DFT results

Crystal, Space group, System, Theory, G [GPa], Young's modulus (Y) [GPa], expt.
CsPdCl3, "Ibam, no. 72", -, r2SCAN+rVV10, 7, 18, -
CsInTe2, I4/mcm, -, r2SCAN+rVV10, 12, 29, -
AgBiTe2, "P63mc, no. 186", -, r2SCAN+rVV10, 14, 38, -
KNb(BO3)2, "R-3, no. 148", -, r2SCAN+rVV10, 39, 97, -
VCrB4, "R3m, no. 160", -, r2SCAN, 242.5, 556, -
Ta4Fe5Si3, "Amm2, no. 38", -, PBE, 129, 326, -
K2TcBr6, Fm-3m, -, r2SCAN+rVV10, 9, 24, -
GdAu3, "Pmmn, no. 59", -, r2SCAN, 22, 62, -
B2O3, "P63/m, no. 176", -, r2SCAN+rVV10, 26.1, 63.5, "B2O3 (amorphous): shear modulus = 7 GPa, Young's modulus = 17.4 GPa (293 K)"
namansilite (NaMnSi2O6), -, -, r2SCAN+rVV10, 71, 180, -
Zr2TiO3, "P-62m, no. 189", -, PBE, 118, 298, -
CaGd2TlN, "P4/mmm, no. 123", -, r2SCAN, 60.2, 143, -
ordered Rb0.5K0.5LiO, "P4/nmm, no. 129", -, r2SCAN, 21, 51, -
ZrOsSi, Pnma, -, PBE, 102, 263, -
CoAuO2, "R-3m, no. 166", spin polarization neglected, r2SCAN+U, 76.3, 205, -
YFe2B2, Fddd, -, PBE, 62.5, 167, -
LaScGe, "I4/mmm, no. 139", -, r2SCAN, 43, 106, -
CeRu3B2, "P6/mmm, no. 191", -, r2SCAN, 111.2, 289, -
Rb3Cu4Br12, "Im-3m, no. 229", -, r2SCAN+rVV10, 17, 45, -
Y2NiSi3, "P6/mmm, no. 191", -, r2SCAN, 81, 195, -
CrVO4-type TiPO4, -, -, r2SCAN+rVV10, 65, 162, -
ScAg4, "I4/m, no. 87", -, PBE, 36.6, 97, -
SmCu2Ge2, "I4/mmm, no. 139", -, PBE, 55, 140, -
ThAu2Si2, "I4/mmm, no. 139", -, r2SCAN, 51.4, 137, -